an O vacancy with added N near the interface of amorphous Al2O3 on amorphous InGaZnO4, 0.4 Å into the amorphous Al2O3 from interface 2 / HISS (remark: one site in one model; includes a wider rearrangement of the stack; an unsure charge correction; a lower structure may be missing; not checked against measurements) / binding energy (positive if bound) relative to a free N atom (charge +2 before and after) 2.23 eV / binding energy (positive if bound) relative to a free N atom (Fermi level at the VBM of amorphous InGaZnO4) 6.95 eV / binding energy (positive if bound) relative to a free N atom (Fermi level at mid-gap of amorphous InGaZnO4) 3.40 eV / binding energy (positive if bound) relative to a free N atom (Fermi level at the CBM of amorphous InGaZnO4) 5.11 eV